Simulation summary

Compound & Symmetry & Theory & Remark & Mixing energy relative to Mg3Sb2 and Mg3As2 in the P-3m1 structure [meV atom⁻¹] \\
\hline
Mg3SbAs & C2/m & PET-OMAD-S (machine-learned potential) & doubtful: the cell and its end members may not have kept one structure & 18.64 \\
Mg6Sb3As & Cm & LDA & - & 14.15 \\